DFT results

Hf2Co6B, slab model of the (111) surface, about 9 Å thick (on the ordered crystal's own axes)
functional: vdW-DF-cx
calculated bandgap energy: 0.0 eV

Pd5Ag4 (I4/mmm), (100) surface, 4.2 Å film
functional: HSE06 hybrid DFT
calculated bandgap energy: 0.0 eV

LiCl2 (P-1), (100) slab, 17.5 Å film
functional: HISS
calculated bandgap energy: 5.1 eV

ScTlGeCl6, (11-20) film, about 10 Å thick (on the ordered crystal's own axes), with Br for the outermost Cl
functional: vdW-DF3-opt2
calculated bandgap energy: 2.9 eV

Cr4N (Fdd2)
functional: r2SCAN meta-GGA
calculated bandgap energy: 0.0 eV

TiGe2, slab model of the (0001) surface, about 11 Å thick, with Ta for the outermost Ti
functional: HSE06 hybrid DFT
calculated bandgap energy: 0.0 eV

NbSnTe3Se (Pm)
functional: HSE06+D3(BJ)
calculated bandgap energy: 0.0 eV

Bi3Sb2Te2 (C2/m)
functional: BEEF-vdW
calculated bandgap energy: 0.0 eV